InHoBa3S6 [R-3c, No. 167]
functional: r2SCAN+rVV10
E_f: -2.15 eV atom⁻¹

In3Ni8Ca [R3m, No. 160]
functional: r²SCAN
Ni–Ni nearest-neighbor distance: 2.41 angstrom
nearest-neighbour Ni–In distance: 2.84 angstrom
nearest-neighbour Ca–Ni distance: 2.87 angstrom

Zn2Lu [Imma, No. 74]
functional: r²SCAN
imaginary part of the interband dielectric function at 3 eV: 8.0
imaginary part of the interband dielectric function at 5 eV: 9.5

Al9NiMg [P63/mmc, No. 194]
functional: r²SCAN
Bader partial charge averaged over Mg sites: 1.36 e
Bader partial charge averaged over Ni sites: -4.39 e
Bader partial charge averaged over Al sites: 0.34 e

SbAsTe3 [C2/m, No. 12]
functional: r2SCAN+rVV10
E_f: -0.05 eV atom⁻¹

Ni4Mg2C [I41/amd, No. 141]
functional: r²SCAN
imaginary part of the interband dielectric function at 3 eV: 9.3
imaginary part of the interband dielectric function at 5 eV: 5.8

Cs3VOF5 [I4mm]
functional: r2SCAN+U
μ_0M_s: 0.056 T

In2Ti3S8 [C2/m]
functional: r²SCAN
normalized first moment of the occupied S 3p projected density of states about E_F: -3.52 eV